Simulation summary

## GaAlSb2 (Pmn2_1, no. 31), (100)-oriented surface, film 4.3 angstroms in thickness
rev-vdW-DF2 results
remark: doubtful: it includes the strain energy of another functional's geometry
γ_surf: 0.53 J/m^2

## NaAlSe2 (I-42d), (110) surface, 11.7 Å film
r2SCAN meta-GGA results
γ_surf: 0.48 J/m^2